DFT results

We ran DFT (PBEsol) on a Li substitutional on Cu in InCuPd2 (space group #123) (1 in 8) and found that its mean density of states in a window of roughly ±0.4 eV centred on EF is 0.252 states/eV per atom.
We ran DFT (PBEsol) on a (101)-oriented film of Ag4PdMg5 (about 13 Å thick ({510} on the underlying cubic axes), with Li for the outermost Ag) and found that its mean density of states in a window of roughly ±0.2 eV centred on EF is 0.333 states/eV per atom.
When a neutral missing Li atom in AgIr2LiO6 (space group #146) (40-atom cell) is calculated with DFT-LDA, the mean density of states in a window of roughly ±0.4 eV centred on EF is 0.674 states/eV per atom.
We ran DFT (PBEsol) on a Ge substitutional on Al (site 1 of 5) in Al5Ru8Ti3 (space group #107) (1 in 10) and found that its substitution energy E_sub is 0.0 eV.